Calculations on the neutral sulfur vacancy (site 1 of 6) in trigonal HfSnPtS6 [P3m1] (36-atom cell, from the pure elements) with mBEEF (remark: doubtful: it includes the strain energy of another functional's geometry) yield a defect formation energy of 2.1 eV.

With r2SCAN, we obtain for the (110) cubic MgCe surface [Pm-3m] (8.0 Å film) (remark: doubtful: the cell isn't fully relaxed) a net moment of 0.8 μB per atom.

Calculations on ruthenium substituting for tin in fluorite-type PtSn2 [Fm-3m] (1 in 16) with TM yield a density of states within about 0.4 eV of the Fermi level of 0.460 states/eV per atom.

Calculations on Ti3Zn2Ga [P4/mmm] with PBEsol yield a computed band gap of 0.0 eV.

With AM05, we obtain for Ti2Pt12ZnGa [I4/mmm] (remark: doubtful: it includes the strain energy of another functional's geometry) an energy of mixing from TiPt6Ga and TiPt6Zn in the P4/mmm structure of -1.846 meV/atom.

Calculations on a (010) film of PbO2 (about 15 Å thick, with Se for the outermost O) with PBEsol yield a mean distance to the nearest neighbour of 2.199 Å, a height between the outermost atoms of 15.36 Å and a distance from a replaced site to the nearest atom of the rest of the film of 2.578 Å.

With r2SCAN, we obtain for the neutral zirconium vacancy (site 4 of 4) in rhombohedral Zr4NbCN4 [R3m] (30-atom cell) a mean outward shift of the defect site's first shell of neighbours of 0.117 Å and a largest shift of a host atom of 0.153 Å.

With mTASK, we obtain for monoclinic Hf2SnS4Se2 [Cm] (remark: doubtful) a mean electron mass of 0.68 electron masses.